Computed values

compound & symmetry & case & functional & remark & result & expt. \\
\hline
AuCu₃ & P4/nmm & - & PBEsol & - & mean density of states in a window of roughly ±0.2 eV centred on EF 0.308 states/eV per atom & - \\
Sc6TeSe & Amm2 & +2% biaxial strain in the (001) plane & HSE06 & doubtful: the average over energy may be far from the value at the Fermi level itself, and can even change the other way & mean density of states in a window of roughly ±0.2 eV centred on EF 0.845 states/eV per atom & - \\
Co₅PtTaTi & Pmm2 & - & PBEsol & - & mean density of states in a window of roughly ±0.2 eV centred on EF 0.937 states/eV per atom; Hill-averaged shear modulus GH 147.9 GPa; E_Hill 373.3 GPa; νH 0.262; longitudinal wave velocity of the polycrystalline aggregate 6.056 km/s; polycrystalline transverse sound velocity 3.437 km/s & - \\
YNi2 & Fd-3m & - & PBEsol & - & mean density of states in a window of roughly ±0.2 eV centred on EF 0.504 states/eV per atom & - \\
D019 GaMn₃ & P6₃/mmc & - & HSE12s & - & mean density of states in a window of roughly ±0.2 eV centred on EF 0.267 states/eV per atom; near-EF spin polarization -14.25 %; maximum spin magnetic moment on a single atom 4.534 μ_B & ordered moment = 2.4 μB (D0_19, for Mn) \\
Ga₄ScV₂ & I4/mmm & - & HSEsol & - & mean density of states in a window of roughly ±0.2 eV centred on EF 0.310 states/eV per atom; Hill-averaged shear modulus GH 96.84 GPa; E_Hill 237.0 GPa; elastic constant C11 249.4 GPa; elastic constant C12 123.8 GPa; elastic constant C13 62.91 GPa & - \\
RhTa & P4/nmm & - & LDA & - & mean density of states in a window of roughly ±0.2 eV centred on EF 0.899 states/eV per atom; average electron speed at the Fermi level 3.765 10⁵ m/s & - \\
Pt3Ge & I4/mcm & at 9 GPa & r²SCAN & doubtful: the average over energy may be far from the value at the Fermi level itself, and can even change the other way & mean density of states in a window of roughly ±0.2 eV centred on EF 0.224 states/eV per atom & - \\